Compound, Space group, Method, Cell volume per atom [Å³ per atom]
MgB2Cl8, P-3m1, SevenNet-0+D3(BJ) (machine-learned potential), 24.7